Calculated properties

Within DFT (r2SCAN), an O atom (bonded to 2 In and 2 Zn; 3.42 Å from the defect) at an O vacancy holding one H (charge -1; as H on metal; the missing O was bonded to 2 In and 2 Zn; nearest metals In at 1.6 Å, In at 1.9 Å, In at 2.5 Å, Zn at 2.5 Å and Zn at 2.8 Å) in amorphous phase of In-Ga-Zn-O with 5:1:6 cation stoichiometry (remark: not checked against measurements; a learned potential made the glass; it may ionize in a larger cell; metals trap two of the electrons, and in HSE06 such forms are almost never as stable as charge +1; includes a lasting rearrangement of the glass; without the cell's charged background, about 0.2 eV higher per unit of positive charge; with the core hole its sign may differ) is found to have an initial-state oxygen 1s core-electron binding energy minus its mean value in the film without defects of 0.10 eV and a change in the atom's initial-state O 1s binding energy on introducing the defect of -0.05 eV.
Within DFT (r2SCAN), an O atom (bonded to 2 In and 2 Ga; 3.50 Å from the defect) at an O vacancy (charge +2; the missing O was bonded to 3 In; nearest metals In at 2.3 Å, In at 2.5 Å, In at 2.7 Å, Ga at 3.2 Å and Ga at 3.6 Å) in amorphous InGaZnO4 of low density (4.75 g/cm³) (remark: not checked against measurements; a learned potential made the glass; without the cell's charged background, about 0.2 eV higher per unit of positive charge; with the core hole its sign may differ) is found to have an initial-state oxygen 1s core-electron binding energy minus its mean value in the film without defects of 0.41 eV and a change in the atom's initial-state O 1s binding energy on introducing the defect of 0.23 eV.
Within DFT (r2SCAN), an O atom (bonded to 1 In, 1 Ga and 1 Zn; 3.39 Å from the defect) at interstitial H (charge +1; as a hydroxyl; nearest metals Ga at 2.4 Å, Zn at 2.6 Å, In at 2.6 Å, Ga at 2.7 Å and Zn at 2.9 Å) in amorphous In-Ga-Zn oxide (In:Ga:Zn = 1:3:2) (remark: not checked against measurements; a learned potential made the glass; without the cell's charged background, about 0.2 eV higher per unit of positive charge; with the core hole its sign may differ) is found to have an initial-state oxygen 1s core-electron binding energy minus its mean value in the film without defects of -0.06 eV and a change in the atom's initial-state O 1s binding energy on introducing the defect of -0.01 eV.
Within DFT (r2SCAN), an O atom (bonded to 1 In and 2 Ga; 3.36 Å from the defect) at an O vacancy (charge 0; the missing O was bonded to 2 In and 1 Ga; nearest metals In at 2.2 Å, In at 2.3 Å, Ga at 2.9 Å, In at 3.0 Å and Zn at 3.4 Å) in amorphous phase of In-Ga-Zn-O with 2:3:1 cation stoichiometry (remark: not checked against measurements; a learned potential made the glass; it may ionize in a larger cell; with the core hole its sign may differ) is found to have an initial-state oxygen 1s core-electron binding energy minus its mean value in the film without defects of -0.40 eV and a change in the atom's initial-state O 1s binding energy on introducing the defect of -0.21 eV.
Within DFT (r2SCAN), an O atom (bonded to 2 In and 1 Ga; 3.14 Å from the defect) at an O vacancy (charge +2; the missing O was bonded to 1 In, 1 Ga and 1 Zn; nearest metals Ga at 1.9 Å, In at 2.1 Å, Zn at 2.3 Å, Zn at 3.2 Å and Zn at 3.3 Å) in amorphous In-Ga-Zn oxide (In:Ga:Zn = 1:1:4) (remark: not checked against measurements; a learned potential made the glass; includes a lasting rearrangement of the glass; without the cell's charged background, about 0.2 eV higher per unit of positive charge; with the core hole its sign may differ) is found to have an initial-state oxygen 1s core-electron binding energy minus its mean value in the film without defects of 0.25 eV and a change in the atom's initial-state O 1s binding energy on introducing the defect of 0.26 eV.
Within DFT (r2SCAN), an O atom (bonded to 1 Ga and 3 Zn; 3.57 Å from the defect) at interstitial H (charge -1; as a hydroxyl; nearest metals In at 2.7 Å, In at 2.8 Å, In at 2.8 Å, Ga at 2.9 Å and Zn at 3.3 Å) in amorphous In-Ga-Zn oxide (In:Ga:Zn = 3:1:2) (remark: not checked against measurements; a learned potential made the glass; it may ionize in a larger cell; metals trap two of the electrons, and in HSE06 such forms are almost never as stable as charge +1; without the cell's charged background, about 0.2 eV higher per unit of positive charge; with the core hole its sign may differ) is found to have an initial-state oxygen 1s core-electron binding energy minus its mean value in the film without defects of 0.46 eV and a change in the atom's initial-state O 1s binding energy on introducing the defect of -0.05 eV.
An O atom (bonded to 2 In and 1 Ga; 2.99 Å from the defect) at interstitial H (charge -1; as H on metal; nearest metals In at 1.9 Å, In at 2.0 Å, Ga at 2.8 Å, Ga at 3.2 Å and In at 3.4 Å) in amorphous In-Ga oxide (In:Ga = 3:1) was studied in DFT (r2SCAN) (remark: not checked against measurements; a learned potential made the glass; usually not the lowest form at this charge; without the cell's charged background, about 0.2 eV higher per unit of positive charge; with the core hole its sign may differ), where its initial-state oxygen 1s core-electron binding energy minus its mean value in the film without defects equals -0.45 eV and its change in the atom's initial-state O 1s binding energy on introducing the defect equals -0.17 eV.
Within DFT (r2SCAN), an O atom (bonded to 3 In and 1 Zn; 3.97 Å from the defect) at interstitial H (charge -1; as a hydroxyl; nearest metals Zn at 2.3 Å, In at 2.5 Å, In at 2.6 Å, In at 2.6 Å and In at 2.8 Å) in amorphous In-Ga-Zn oxide (In:Ga:Zn = 4:1:1) (remark: not checked against measurements; a learned potential made the glass; it may ionize in a larger cell; metals trap two of the electrons, and in HSE06 such forms are almost never as stable as charge +1; without the cell's charged background, about 0.2 eV higher per unit of positive charge; with the core hole its sign may differ) is found to have an initial-state oxygen 1s core-electron binding energy minus its mean value in the film without defects of -0.09 eV and a change in the atom's initial-state O 1s binding energy on introducing the defect of 0.08 eV.
An O atom (bonded to 3 Ga; 2.45 Å from the defect) at an O vacancy holding one H (charge -1; as H on metal; the missing O was bonded to 3 Ga; nearest metals Ga at 1.5 Å, Ga at 1.6 Å, Ga at 2.1 Å, Ga at 2.7 Å and Ga at 3.4 Å) in amorphous phase of In-Ga-Zn-O with 1:4:1 cation stoichiometry was studied in DFT (r2SCAN) (remark: not checked against measurements; a learned potential made the glass; metals trap two of the electrons, and in HSE06 such forms are almost never as stable as charge +1; without the cell's charged background, about 0.2 eV higher per unit of positive charge; with the core hole its sign may differ), where its initial-state oxygen 1s core-electron binding energy minus its mean value in the film without defects equals -0.14 eV and its change in the atom's initial-state O 1s binding energy on introducing the defect equals -0.37 eV.
Within DFT (r2SCAN), an O atom (bonded to 2 In and 1 Zn; 3.55 Å from the defect) at interstitial H (charge +1; as a hydroxyl; nearest metals Zn at 2.5 Å, Zn at 2.6 Å, Ga at 2.7 Å, In at 2.7 Å and In at 2.9 Å) in amorphous phase of In-Ga-Zn-O with 2:2:1 cation stoichiometry (remark: not checked against measurements; a learned potential made the glass; without the cell's charged background, about 0.2 eV higher per unit of positive charge; with the core hole its sign may differ) is found to have an initial-state oxygen 1s core-electron binding energy minus its mean value in the film without defects of -0.41 eV and a change in the atom's initial-state O 1s binding energy on introducing the defect of 0.24 eV.
An O atom (bonded to 3 In; 3.78 Å from the defect) at interstitial H (charge +1; as a hydroxyl; nearest metals In at 2.6 Å, In at 2.8 Å, In at 2.9 Å, In at 3.2 Å and In at 3.3 Å) in amorphous In2O3 (a-In2O3) was studied in DFT (r2SCAN) (remark: not checked against measurements; a learned potential made the glass; without the cell's charged background, about 0.2 eV higher per unit of positive charge; with the core hole its sign may differ), where its initial-state oxygen 1s core-electron binding energy minus its mean value in the film without defects equals -0.25 eV and its change in the atom's initial-state O 1s binding energy on introducing the defect equals 0.31 eV.
Within DFT (r2SCAN), an O atom (bonded to 3 Ga and 1 Zn; to 2 Ga and 1 Zn without the defect; 3.69 Å from the defect) at an O vacancy (charge +2; the missing O was bonded to 2 Ga and 2 Zn; nearest metals Ga at 2.5 Å, Zn at 2.6 Å, Zn at 3.0 Å, Ga at 3.1 Å and Zn at 3.1 Å) in amorphous gallium zinc oxide with an atomic Ga:Zn ratio of 1:1 (remark: not checked against measurements; a learned potential made the glass; without the cell's charged background, about 0.2 eV higher per unit of positive charge; with the core hole its sign may differ) is found to have an initial-state oxygen 1s core-electron binding energy minus its mean value in the film without defects of 0.54 eV and a change in the atom's initial-state O 1s binding energy on introducing the defect of 0.46 eV.
An O atom (bonded to 2 In and 2 Zn; to 1 In and 2 Zn without the defect; 3.28 Å from the defect) at an O vacancy (charge +2; the missing O was bonded to 1 In, 1 Ga and 2 Zn; nearest metals Zn at 1.8 Å, In at 2.3 Å, Zn at 2.5 Å, Zn at 3.0 Å and Ga at 3.1 Å) in amorphous phase of In-Ga-Zn-O with 1:1:2 cation stoichiometry was studied in DFT (r2SCAN) (remark: not checked against measurements; a learned potential made the glass; includes a lasting rearrangement of the glass; without the cell's charged background, about 0.2 eV higher per unit of positive charge; with the core hole its sign may differ), where its initial-state oxygen 1s core-electron binding energy minus its mean value in the film without defects equals -0.18 eV and its change in the atom's initial-state O 1s binding energy on introducing the defect equals -0.02 eV.
Within DFT (r2SCAN), an O atom (bonded to 2 In and 1 Ga; to 3 In and 1 Ga without the defect; 3.51 Å from the defect) at interstitial H (charge -1; as a hydroxyl; nearest metals Zn at 2.3 Å, Zn at 2.4 Å, In at 2.5 Å, In at 2.7 Å and In at 3.3 Å) in amorphous phase of In-Ga-Zn-O with 2:1:2 cation stoichiometry (remark: not checked against measurements; a learned potential made the glass; metals trap two of the electrons, and in HSE06 such forms are almost never as stable as charge +1; includes a lasting rearrangement of the glass; without the cell's charged background, about 0.2 eV higher per unit of positive charge; with the core hole its sign may differ) is found to have an initial-state oxygen 1s core-electron binding energy minus its mean value in the film without defects of -0.07 eV and a change in the atom's initial-state O 1s binding energy on introducing the defect of -0.49 eV.
An O atom (bonded to 2 In and 1 Ga; 3.47 Å from the defect) at an O vacancy holding one H (charge -1; as H on metal; the missing O was bonded to 2 In and 1 Ga; nearest metals Ga at 1.5 Å, In at 1.7 Å, In at 2.3 Å, Ga at 3.8 Å and In at 3.9 Å) in amorphous phase of In-Ga-Zn-O with 2:1:1 cation stoichiometry was studied in DFT (r2SCAN) (remark: not checked against measurements; a learned potential made the glass; metals trap two of the electrons, and in HSE06 such forms are almost never as stable as charge +1; without the cell's charged background, about 0.2 eV higher per unit of positive charge; with the core hole its sign may differ), where its initial-state oxygen 1s core-electron binding energy minus its mean value in the film without defects equals -0.06 eV and its change in the atom's initial-state O 1s binding energy on introducing the defect equals 0.05 eV.
Within DFT (r2SCAN), an O atom (bonded to 4 Zn; 2.35 Å from the defect) at an O vacancy (charge +2; the missing O was bonded to 4 Zn; nearest metals Zn at 2.0 Å, Zn at 2.4 Å, Zn at 2.4 Å, Zn at 2.5 Å and Zn at 3.2 Å) in amorphous indium zinc oxide with an atomic In:Zn ratio of 1:5 (remark: not checked against measurements; a learned potential made the glass; includes a lasting rearrangement of the glass; without the cell's charged background, about 0.2 eV higher per unit of positive charge; with the core hole its sign may differ) is found to have an initial-state oxygen 1s core-electron binding energy minus its mean value in the film without defects of 0.15 eV and a change in the atom's initial-state O 1s binding energy on introducing the defect of 0.69 eV.
An O atom (bonded to 1 In and 3 Zn; 2.66 Å from the defect) at interstitial H (charge +1; as a hydroxyl; nearest metals Zn at 2.3 Å, Zn at 2.4 Å, Zn at 2.5 Å, Zn at 2.6 Å and Zn at 2.7 Å) in amorphous In-Zn oxide (In:Zn = 1:3) was studied in DFT (r2SCAN) (remark: not checked against measurements; a learned potential made the glass; without the cell's charged background, about 0.2 eV higher per unit of positive charge; with the core hole its sign may differ), where its initial-state oxygen 1s core-electron binding energy minus its mean value in the film without defects equals -0.03 eV and its change in the atom's initial-state O 1s binding energy on introducing the defect equals 0.06 eV.